Simulation summary

F (interstitial) at the (110) RuAl // (0001) Ti coincidence interface, interfacial solute density of one atom per 1.26 nm², 10:18 surface cells in coincidence at 5.3°, titanium layer strained by -2.2% and -4.2% / r2SCAN (remark: not checked against measurements; an idealized interface, with no sites tried inside the Ti; a lower, rearranged form isn't counted; the conductor would break within itself first) / free-surface segregation energy from an interstitial site in bulk RuAl (negative if bound) (solute on the Ti fracture surface) -6.44 eV